DFT results

Formula; Case; Theory; Remark; Enthalpy at 298 K relative to the separated reactants [kJ/mol]
precursor complex for gas-phase protolysis, AlH(CH3)2 + HN(CH3)2 → AlH(N(CH3)2)(CH3) + CH4; spin singlet; PW6B95-D3(BJ)//ωB97X-D3(BJ); not checked against measurements; -118.1
the reactant complex of the gas-phase reaction HfCl4 + Si(OH)3(Si(OH)3) → Hf(Si(OH)3)Cl3 + SiCl(OH)3; "singlet; second reactant: a molecular model of an oxygen vacancy, which is an Si-Si bond; surface modeled: silica"; PBE0-D3(BJ)//ωB97X-D3(BJ); not checked against measurements; -125.5
intermediate of the gas-phase ligand exchange ScCp2Cl + Al(CH3)3 → Sc(CH3)Cp2 + Al(CH3)2Cl; spin multiplicity 1, containing both the breaking and the forming bonds; r2SCAN-D4//ωB97X-D3(BJ); not checked against measurements; -113.2
reactant complex of the gas-phase ligand exchange SiH2I2 + Al(N(CH3)2)3 → SiHI2N(CH3)2 + AlH(N(CH3)2)2; spin singlet; PW6B95-D3(BJ)//ωB97X-D3(BJ); not checked against measurements; -50.8